At the r2SCAN meta-GGA level, CsKCAs2 [Cm] (1 + 1 superlattice) shows a mean atomic volume of 36.9 Å3/atom.

At the HSE06 hybrid DFT level, HfSnTe4 [P3m1, trigonal] (2 + 2 superlattice) shows a theoretical band gap E_g of 0.00 eV.

At the r2SCAN meta-GGA level, LaAg2Al2 [I4/mmm, tetragonal] shows a density of states within about 0.4 eV of the Fermi energy of 0.577 states/eV per atom.

At the DFT (PBEsol) level, Pb2HfZrO6 [Amm2] (2 + 2 superlattice) shows an average electron effective mass of 0.34 m_0.

According to MACE-MPA-0 (machine-learned potential), Li2TaNbO4 [P-3m1, trigonal] (2 + 2 superlattice) has a G_H of 96.55 GPa, a modulus of elasticity (Hill average) of 245.2 GPa, a ν_H of 0.270, a v_L (polycrystal) of 6.481 km/s, a polycrystalline transverse sound velocity of 3.638 km/s and a Θ_D (elastic) of 559.3 K.

At the HSE06 hybrid DFT level, La4Au3Ga [Pmm2, orthorhombic] shows a mean atomic volume of 28.0 Å3/atom.

According to r2SCAN meta-GGA, BaMgPb [Pnma] has a density ρ of 6.109 g/cc, a mean NN distance of 3.239 Å, a unit-cell parameter a of 8.639 Å, a cell parameter along the b axis of 5.138 Å, a c of 9.035 Å and a mean Mg–neighbor distance (4 nearest neighbors) of 3.103 Å.

According to DFT (PBEsol), Rb2ZrI6 [Fm-3m, cubic] has a formation energy from the elements of -1.43 eV atom⁻¹.

According to HSE06 hybrid DFT, AgAl2S3Br [Cm] has a mean atomic volume of 24.1 Å3/atom.

According to optB88-vdW, VCuIn [P4/nmm, tetragonal] has a density of states within about 0.4 eV of the Fermi energy of 0.566 states/eV per atom.

At the DFT-LDA level, AgPtB [P-6m2] (2 + 2 superlattice) shows a mean atomic volume of 12.7 Å3/atom.

At the AM05 level, Sr2Li2BiSbTe6 [Pm, monoclinic] (1 + 1 superlattice) shows a hole effective mass (harmonic mean over directions) of 0.659 m_0.